Simulation summary

| Compound | Symmetry | Case | Method | Remark | Result |
|---|---|---|---|---|---|
| alpha-quartz silicon(IV) oxide | - | oxygen monovacancy adjacent to a hafnium-on-silicon substitution (V$_\text{O}$–Hf$_\text{Si}$), net spin 0 μB at charge +2 and 1 μB at charge +1, in a metastable form at charge +2 | DD-r²SCAN | one charge is never the lowest (negative U); such values missed their lab check | vertical emission energy for radiative electron capture at charge state +2 4.08 eV; vertical photoionisation energy for electron release from charge state +1 9.84 eV; vertical PL energy, valence band hole captured by the defect at q = +1 0.74 eV; E$_{abs}$ for hole photoemission to the valence band from q = +2 (vertical) 6.50 eV |
| β-Si3N4 | P63/m | S on N's site, on the N site with 3 Si neighbours at a mean 1.74 Å, net spin 0 μB at charge -1 and 1 μB at charge -2, in a metastable form at charge -1 | r2SCAN | it has rearranged away from the named sites; one charge is never the lowest (negative U); such energies were too low in their lab check | vertical emission energy for radiative electron capture at charge state -1 0.11 eV; vertical photoionisation energy for electron release from charge state -2 2.45 eV; vertical PL energy, valence band hole captured by the defect at q = -2 2.54 eV; E$_{abs}$ for hole photoemission to the valence band from q = -1 (vertical) 4.88 eV |
| monoclinic hafnium(IV) oxide | - | copper-on-hafnium substitution (Cu$_\text{Hf}$), net spin 1 μB at charge 0 and 2 μB at charge -1, in a metastable form at charge 0 | HSE06 | the same atoms are lower as another defect; may be a broken-symmetry spin state; the spin is unsure; such energies were too low in their lab check | vertical emission energy for radiative electron capture at charge state 0 3.90 eV |
| monoclinic indium gallium zinc oxide | P2/m | zinc-on-indium antisite defect (Zn$_\text{In}$), with its cations ordered, on the In site with 6 O neighbours at a mean 2.19 Å, net spin 1 μB at charge 0 and 0 μB at charge -1, in a metastable form at charge -1 | r2SCAN | such energies were too low in their lab check | vertical emission energy for radiative electron capture at charge state 0 1.13 eV; E$_{abs}$ for hole photoemission to the valence band from q = 0 (vertical) 0.66 eV |
| α-aluminum(III) oxide | R$\bar{3}$c | chromium-on-aluminum substitution (Cr$_\text{Al}$), net spin 2 μB at charge +1 and 3 μB at charge 0 | HISS | such values missed their lab check | vertical emission energy for radiative electron capture at charge state +1 6.54 eV; vertical photoionisation energy for electron release from charge state 0 8.96 eV; vertical PL energy, valence band hole captured by the defect at q = 0 0.49 eV; E$_{abs}$ for hole photoemission to the valence band from q = +1 (vertical) 2.91 eV |
| 4H-carborundum | - | carbon monovacancy adjacent to an arsenic-on-silicon substitution (V$_\text{C}$–As$_\text{Si}$), on the hexagonal site of C and the hexagonal site of Si, net spin 0 μB at charge +1 and 1 μB at charge 0 | HSE06 | such energies were too low in their lab check | vertical emission energy for radiative electron capture at charge state +1 0.51 eV; vertical photoionisation energy for electron release from charge state 0 1.64 eV; vertical PL energy, valence band hole captured by the defect at q = 0 1.50 eV; E$_{abs}$ for hole photoemission to the valence band from q = +1 (vertical) 2.63 eV |
| wurtzite aluminium nitride | P6$_3$mc | nitrogen-on-aluminum antisite defect (N$_\text{Al}$), net spin 0 μB at charge +2 and 1 μB at charge +1 | r2SCAN | such energies were too low in their lab check | vertical emission energy for radiative electron capture at charge state +2 2.03 eV; E$_{abs}$ for hole photoemission to the valence band from q = +2 (vertical) 2.88 eV |
| diamond cubic Si | Fd-3m | Co on Si's site, net spin 2 μB at charge -1 and 3 μB at charge -2 | HISS | such values missed their lab check | vertical emission energy for radiative electron capture at charge state -1 0.26 eV; vertical photoionisation energy for electron release from charge state -2 0.48 eV; vertical PL energy, valence band hole captured by the defect at q = -2 0.94 eV; E$_{abs}$ for hole photoemission to the valence band from q = -1 (vertical) 1.17 eV |
| alpha-gallium mononitride | - | interstitial molybdenum (Mo$_\text{i}$), net spin 2 μB at charge +4 and 3 μB at charge +3, in a metastable form at charge +4 | r2SCAN | one charge would lose its carrier to a band; such energies were too low in their lab check | vertical emission energy for radiative electron capture at charge state +4 1.65 eV; E$_{abs}$ for hole photoemission to the valence band from q = +4 (vertical) 0.71 eV |
| zinc-blende GeSi | - | silicon self-interstitial (Si$_\text{i}$), an ordered alloy, net spin 0 μB at charge +2 and 1 μB at charge +1 | DD-r²SCAN | it has rearranged away from the named sites; one charge is never the lowest (negative U); such values missed their lab check | vertical emission energy for radiative electron capture at charge state +2 0.34 eV; E$_{abs}$ for hole photoemission to the valence band from q = +2 (vertical) 0.76 eV |
| alpha-germanium | - | substitutional mercury dopant (Hg$_\text{Ge}$), net spin 1 μB at charge -1 and 0 μB at charge -2 | DD-r²SCAN | such values missed their lab check | vertical emission energy for radiative electron capture at charge state -1 0.34 eV; vertical photoionisation energy for electron release from charge state -2 0.42 eV; vertical PL energy, valence band hole captured by the defect at q = -2 0.29 eV; E$_{abs}$ for hole photoemission to the valence band from q = -1 (vertical) 0.37 eV |
| monoclinic ZrO2 | P21/c | In on Zr's site, net spin 2 μB at charge +1 and 1 μB at charge 0 | HSE06 | the same atoms are lower as another defect; such energies were too low in their lab check | vertical emission energy for radiative electron capture at charge state +1 3.65 eV |
| beta-gallium sesquioxide | - | lithium-on-gallium substitution (Li$_\text{Ga}$), on the Ga site with 4 O neighbours at a mean 1.84 Å, net spin 2 μB at charge 0 and 1 μB at charge -1 | HISS | such values missed their lab check | vertical emission energy for radiative electron capture at charge state 0 1.94 eV; vertical photoionisation energy for electron release from charge state -1 4.78 eV |
| wurtzite ZnO | P63mc | Pd on Zn's site, net spin 3 μB at charge +1 and 2 μB at charge 0 | DD-r²SCAN | such values missed their lab check | vertical emission energy for radiative electron capture at charge state +1 1.00 eV; vertical photoionisation energy for electron release from charge state 0 2.65 eV; vertical PL energy, valence band hole captured by the defect at q = 0 0.69 eV; E$_{abs}$ for hole photoemission to the valence band from q = +1 (vertical) 2.35 eV |
| cubic diindium trioxide | - | oxygen monovacancy (V$_\text{O}$), net spin 0 μB at charge +2 and 1 μB at charge +1 | HSE06 | the host also self-traps holes; such energies were too low in their lab check | vertical PL energy, valence band hole captured by the defect at q = +1 2.01 eV |
| zinc-blende gallium monoarsenide | F$\bar{4}$3m | nickel-on-gallium substitution (Ni$_\text{Ga}$), net spin 3 μB at charge 0 and 2 μB at charge -1 | r2SCAN | such energies were too low in their lab check | vertical emission energy for radiative electron capture at charge state 0 0.58 eV; vertical photoionisation energy for electron release from charge state -1 0.82 eV; vertical PL energy, valence band hole captured by the defect at q = -1 0.14 eV; E$_{abs}$ for hole photoemission to the valence band from q = 0 (vertical) 0.38 eV |
| diamond (carbon) | - | substitutional mercury dopant (Hg$_\text{C}$), net spin 1 μB at charge -1 and 0 μB at charge -2 | HSE06 | such energies were too low in their lab check | vertical emission energy for radiative electron capture at charge state -1 1.42 eV; vertical photoionisation energy for electron release from charge state -2 1.65 eV; vertical PL energy, valence band hole captured by the defect at q = -2 3.64 eV; E$_{abs}$ for hole photoemission to the valence band from q = -1 (vertical) 3.87 eV |